DFT results

[DFT-HSE06] ZnAl2O4 spinel [Fd-3m], +1.5% shear strain between [001] and [110]: average nearest-neighbor distance = 1.916 angstrom, shortest Zn–X distance (X in the first shell) = 1.948 angstrom, longest center-to-vertex distance in the Zn coordination polyhedron = 1.959 angstrom
[DFT-PBEsol] IrNi5 [C2/m], +1.6% uniaxial strain along [001], other dimensions held: average nearest-neighbor distance = 2.493 angstrom, shortest Ir–X distance (X in the first shell) = 2.502 angstrom, longest center-to-vertex distance in the Ir coordination polyhedron = 2.543 angstrom
[DFT-r2SCAN] W₃ZrS₇Se, atomically thin sheet: average nearest-neighbor distance = 2.433 angstrom, thickness d from the bottommost to the topmost atom = 3.348 angstrom, cell parameter a = 3.282 angstrom, lattice parameter b = 11.49 angstrom, ⟨d⟩ from the Zr site to its 6 NNs = 2.589 angstrom
[DFT-r2SCAN] PtB [Cmcm, No. 63], on the lattice of NiB: average nearest-neighbor distance = 1.918 angstrom, ⟨d⟩ from the Pt site to its 7 NNs = 2.154 angstrom
[DFT-r2SCAN] Y2FeCoGe4 [C2], +2.25% biaxial strain in the (001) plane, other dimensions held: average nearest-neighbor distance = 2.512 angstrom, shortest Fe–X distance (X in the first shell) = 2.271 angstrom, longest center-to-vertex distance in the Fe coordination polyhedron = 2.406 angstrom
[DFT-r2SCAN] SnV₄CGe₄ [I4̄m2, No. 119], on the lattice of SnSi4CGe4: average nearest-neighbor distance = 2.345 angstrom, ⟨d⟩ from the V site to its 4 NNs = 2.365 angstrom
[DFT-r2SCAN] CoAg₆Al [P4/mmm, No. 123], on the lattice of CoPt6Al: average nearest-neighbor distance = 2.737 angstrom, ⟨d⟩ from the Ag site to its 12 NNs = 2.744 angstrom
[DFT-r2SCAN] Ba₂PbZr₃O₉ [C2, No. 5], +3.6% biaxial strain in the (100) plane, other dimensions held: average nearest-neighbor distance = 2.200 angstrom, shortest Zr–X distance (X in the first shell) = 2.046 angstrom, longest center-to-vertex distance in the Zr coordination polyhedron = 2.311 angstrom